OH-terminated SiO₂(101) (α-cristobalite, single silanols, 4.9 OH nm⁻²), etch step (*O)2ZrF2 + HF(g) + H2O(g) → (*O)ZrF3···*OH + H2O(g) (HF adding across the Zr-O back bond, with H2O as the proton's relay; once the site has reacted with 1 HF; Zr in place of the reacting Si atom; the site also has a dative bond to *OH), 1.63 nm² cell / r²SCAN+rVV10 (remark: not checked against measurements) / relative energy of the separated products (separated reactants = 0): -0.81 eV / overall reaction energy at the best site identified (reactants and products both separated): -0.89 eV
bond scission of adsorbed CF₂C(O)CHC(CF₃)O that gives CF₃C(O)CHC(CF)O* and F* on ruthenium (0001) / rev-vdW-DF2 (remark: not checked against measurements) / reaction energy with each species adsorbed separately: -0.53 eV
N₂* → 2 N* on NH-precovered Rh(111) (7.9 NH/nm²), 1.01 nm² cell / rev-vdW-DF2 (remark: not checked against measurements) / reaction energy with each species adsorbed separately: 1.67 eV
H₂O* + Br* -> HBr* + OH* on Mo (111) / optB88-vdW//rev-vdW-DF2 (remark: not checked against measurements) / reaction energy with each species adsorbed separately: 1.39 eV